Within HSE06 hybrid DFT, RbSeF₆ (space group R3̄m, #166) is found to have a theoretical E_gap of 1.8 eV. Pt₂GaSn (space group Pnma, #62) was studied in r2SCAN meta-GGA, where its electron occupation of the 5s subshell per tin atom equals 1.4, its centre of gravity of the occupied Sn 5s states with respect to the Fermi energy equals -7.70 eV, its electron occupation of the 5p subshell per tin atom equals 2.4 and its centre of gravity of the occupied Sn 5p states with respect to the Fermi energy equals -3.98 eV. monoclinic copper difluoride was studied in r2SCAN meta-GGA, where its pressure coefficient of the band gap dE_g/dP equals -35.4 meV/GPa, its theoretical volume deformation potential of the band gap a_V equals 2.85 eV, its theoretical hydrostatic deformation potential of the lowest direct gap (dE/d ln V) equals 2.50 eV, its volume scaling exponent of the magnetic moment equals 0.06 and its modulus of hydrostatic compression equals 80.6 GPa. Rb₃Al₂P₃ (space group P2₁/m, #11) was studied in r2SCAN+rVV10, where its electron effective mass for density of states calculations equals 0.70 mₑ, its conduction-band effective DOS at room temperature equals 1.5e+19 per cm³, its energy difference between the first and second conduction bands equals 0.32 eV, its effective mass (holes) equals 1.6 mₑ, its m_dh* equals 2.9 mₑ and its effective density of states in the valence band at room temperature equals 1.2e+20 per cm³. Within r2SCAN meta-GGA, RaYbCuS₃ (space group Cmcm, #63) is found to have a centre of gravity of the occupied S 3p states with respect to the Fermi energy of -2.57 eV. Within r2SCAN+rVV10, C5H5ClCuN3O2 (space group P21/c) is found to have an electron band mass of 4.80 mₑ. MoCrCo₂ (space group P4/mmm, #123) was studied in r2SCAN meta-GGA, where its single-crystal elastic constant C11 equals 227 GPa, its single-crystal elastic constant C12 equals 107 GPa, its single-crystal elastic constant C13 equals 156 GPa, its single-crystal elastic constant C33 equals 339 GPa, its single-crystal elastic constant C44 equals 162 GPa and its single-crystal elastic constant C66 equals 119 GPa. Within r2SCAN+U, Ba2NpTaO6 (space group C2/m) is found to have an EFG tensor eigenvalue V_zz for Ba of -4.93 ×10²¹ V/m², an asymmetry parameter of the electric field gradient at Ba of 0.84, an absolute value of eQV_zz/h at the barium nucleus of 28.1 MHz, a highest NQR transition frequency for Ba of 15.6 MHz, an EFG tensor eigenvalue V_zz for Ta of -2.28 ×10²¹ V/m² and an asymmetry parameter of the electric field gradient at Ta of 0.62. Hf₂ZnAl₃ (space group R3̄m, #166) was studied in r2SCAN meta-GGA, where its optical dielectric constant (real part, 633 nm) equals 10 and its imaginary dielectric function ε_2(633 nm) equals 28. Within r2SCAN meta-GGA, Zn₂Ga₈Sn (space group Cmmm, #65) is found to have an EFG tensor eigenvalue V_zz for Zn of 2.25 ×10²¹ V/m², an asymmetry parameter of the electric field gradient at Zn of 0.06, an absolute value of eQV_zz/h at the zinc nucleus of 6.63 MHz, a highest NQR transition frequency for Zn of 1.99 MHz, an EFG tensor eigenvalue V_zz for Sn of 3.07 ×10²¹ V/m² and an asymmetry parameter of the electric field gradient at Sn of 0.27. Within r2SCAN meta-GGA, YbMgGe (space group Pnma, #62) is found to have a volume of 22 A^3/atom. NiIrB (space group Fdd2) was studied in r2SCAN meta-GGA, where its volume scaling exponent of the magnetic moment equals 13.3 and its modulus of hydrostatic compression equals 230 GPa. Within r2SCAN+U, Mn₅O₈ (space group C2/m, #12) is found to have an E_above_hull of 0.0 meV/atom and a density of 4.89 g/cc. In experiments on it, the density is 4.85 g/cm³ (monoclinic, 293 K). SrV(PO₄)₂ (space group C2/m, #12) was studied in r2SCAN+U, where its average vanadium spin moment with its induced spin polarisation included equals 1 μ_B. CoZn13 (space group C2/m) was studied in r2SCAN meta-GGA, where its imaginary part of the interband dielectric function at 0.5 eV equals 54, its imaginary part of the interband dielectric function at 0.75 eV equals 39, its imaginary part of the interband dielectric function at 1 eV equals 42, its imaginary part of the interband dielectric function at 1.25 eV equals 44, its imaginary part of the interband dielectric function at 1.5 eV equals 44 and its imaginary part of the interband dielectric function at 2 eV equals 45. V₁₃W₃ (space group Amm2, #38) was studied in r2SCAN meta-GGA, where its plasma energy equals 6.63 eV, its root-mean-square Fermi velocity equals 4.05 ×10⁵ m/s, its product of resistivity and mean free path equals 4.81 ×10⁻¹⁶ Ω m², its minimum plasma energy ħω_p equals 6.60 eV, its Drude plasma energy (maximum over directions) equals 6.67 eV and its resistivity–mean free path product along the best axis equals 4.80 ×10⁻¹⁶ Ω m².